HSE06 on r2SCAN geometries predicts that an In atom (bonded to 6 O; 3.83 Å from the defect) at two interstitial H from a split H2 (charge 0; as one H on metal and a hydroxyl; the metals nearest to either H are In at 1.9 Å, Zn at 2.4 Å, Zn at 2.4 Å, Zn at 2.5 Å and Zn at 2.5 Å) in amorphous 2:1:2 indium-gallium-zinc oxide (remark: such values missed their lab check, which had only other elements; a learned potential made the glass; the sign means little, as η is near 1) has an indium-115 quadrupolar coupling C_Q of -104 MHz.
r2SCAN predicts that an In atom (with a share of the trapped electrons; neighbours O at 2.12, 2.26, 2.41, 2.46 and 2.53 Å; nearest metal Ga at 3.24 Å; 1.85 Å from the defect) at an O vacancy (charge 0; the missing O was bonded to 2 In and 1 Ga; nearest metals In at 1.9 Å, In at 2.1 Å, Ga at 2.1 Å, In at 3.4 Å and In at 3.5 Å) in amorphous InGaO_x (In/Ga = 3/1) (remark: such values missed their lab check, which had only other elements; a learned potential made the glass; it may ionize in a larger cell) has an indium-115 quadrupolar coupling C_Q of -108 MHz and an asymmetry parameter of the nuclear quadrupole interaction of 0.79.
HSE06 on r2SCAN geometries predicts that an In atom (bonded to 5 O; 3.79 Å from the defect) at an O vacancy holding one H (charge -1; as H on metal; the missing O was bonded to 2 In and 2 Zn; nearest metals Zn at 1.9 Å, In at 2.1 Å, Zn at 2.4 Å, In at 2.5 Å and Zn at 2.9 Å) in amorphous In-Zn oxide (In:Zn = 1:2) (remark: such values missed their lab check, which had only other elements; a learned potential made the glass; it may ionize in a larger cell; metals trap two of the electrons, and in HSE06 such forms are almost never as stable as charge +1; includes a lasting rearrangement of the glass) has an indium-115 quadrupolar coupling C_Q of 161 MHz.
HSE06 on r2SCAN geometries gives an In atom (bonded to 5 O; 3.41 Å from the defect) at interstitial H (charge -1; as a hydroxyl; nearest metals Zn at 2.4 Å, Ga at 2.5 Å, Zn at 2.6 Å, Ga at 2.6 Å and In at 3.1 Å) in amorphous 1:4:1 indium-gallium-zinc oxide (remark: such values missed their lab check, which had only other elements; a learned potential made the glass; metals trap two of the electrons, and in HSE06 such forms are almost never as stable as charge +1; includes a lasting rearrangement of the glass) an indium-115 quadrupolar coupling C_Q of -210 MHz.
LAK on r2SCAN geometries gives an In atom (bonded to 6 O; 3.39 Å from the defect) at interstitial H (charge -1; as H on metal; nearest metals Ga at 1.6 Å, Zn at 1.8 Å, Ga at 2.9 Å, Ga at 3.2 Å and In at 3.4 Å) in amorphous 3:2:1 indium-gallium-zinc oxide (remark: such values missed their lab check, which had only other elements; a learned potential made the glass; usually not the lowest form at this charge) an indium-115 quadrupolar coupling C_Q of 141 MHz.
HSE06 on r2SCAN geometries predicts that an In atom (bonded to 7 O at 2.06 to 2.55 Å) in amorphous InGaO_x (In/Ga = 2/1) (defect-free, quenched sample 8) (remark: such values missed their lab check, which had only other elements; a learned potential made the glass; the sign means little, as η is near 1) has an indium-115 quadrupolar coupling C_Q of 184 MHz.
HSE06 on r2SCAN geometries predicts that an In atom (bonded to 6 O at 2.11 to 2.34 Å) in amorphous 10:1:1 indium-gallium-zinc oxide (defect-free, quenched sample 7) (remark: such values missed their lab check, which had only other elements; a learned potential made the glass) has an indium-115 quadrupolar coupling C_Q of 240 MHz.
r2SCAN gives an In atom (with a share of the trapped electrons; neighbours O at 2.20, 2.28, 2.29 and 2.31 Å; nearest metal Zn at 2.73 Å; 1.7 Å from the defect) at an O vacancy with one H 3.4 Å away (charge -1; as H on metal; the missing O was bonded to 3 In and 1 Zn; the metals nearest to the vacant site are In at 1.7 Å, Zn at 2.0 Å, Zn at 2.2 Å, Zn at 2.7 Å and Zn at 3.0 Å) in amorphous InZnO_x (In/Zn = 1/3) (remark: such values missed their lab check, which had only other elements; a learned potential made the glass; it may ionize in a larger cell; metals trap two of the electrons, and in HSE06 such forms are almost never as stable as charge +1) an indium-115 quadrupolar coupling C_Q of -203 MHz and an asymmetry parameter of the nuclear quadrupole interaction of 0.54.
LAK on r2SCAN geometries predicts that an In atom (bonded to 5 O; 2.86 Å from the defect) at an O vacancy holding two H (charge +2; as one H on metal and a hydroxyl; the missing O was bonded to 3 In; nearest metals In at 1.9 Å, In at 2.2 Å, In at 2.7 Å, In at 3.1 Å and In at 3.3 Å) in amorphous InZnO_x (In/Zn = 5/1) (remark: such values missed their lab check, which had only other elements; a learned potential made the glass) has an indium-115 quadrupolar coupling C_Q of -108 MHz.
HSE06 on r2SCAN geometries predicts that an In atom (bonded to 6 O; 2.93 Å from the defect) at interstitial H (charge -1; as a hydroxyl; nearest metals Zn at 2.7 Å, Ga at 2.7 Å, Ga at 2.9 Å, In at 2.9 Å and Ga at 3.2 Å) in amorphous 1:3:2 indium-gallium-zinc oxide (remark: such values missed their lab check, which had only other elements; a learned potential made the glass; metals trap two of the electrons, and in HSE06 such forms are almost never as stable as charge +1) has an indium-115 quadrupolar coupling C_Q of 278 MHz.
HSE06 on r2SCAN geometries gives an In atom (neighbours O at 2.05, 2.11, 2.13, 2.18 and 2.23 Å; nearest metal Zn at 3.22 Å; 2.33 Å from the defect) at an O vacancy (charge +2; the missing O was bonded to 3 In and 1 Ga; nearest metals In at 2.2 Å, In at 2.3 Å, In at 2.5 Å, Ga at 2.6 Å and Ga at 3.1 Å) in amorphous 2:1:3 indium-gallium-zinc oxide (remark: such values missed their lab check, which had only other elements; a learned potential made the glass) an indium-115 quadrupolar coupling C_Q of 200 MHz and an asymmetry parameter of the nuclear quadrupole interaction of 0.34.
r2SCAN gives an In atom (bonded to 6 O; 3.93 Å from the defect) at interstitial H (charge -1; as a hydroxyl; nearest metals Zn at 2.5 Å, Zn at 2.5 Å, Zn at 2.5 Å, Zn at 2.6 Å and Zn at 3.1 Å) in amorphous In-Zn oxide (In:Zn = 1:5) (remark: such values missed their lab check, which had only other elements; a learned potential made the glass; it may ionize in a larger cell; metals trap two of the electrons, and in HSE06 such forms are almost never as stable as charge +1) an indium-115 quadrupolar coupling C_Q of 162 MHz and an asymmetry parameter of the nuclear quadrupole interaction of 0.46.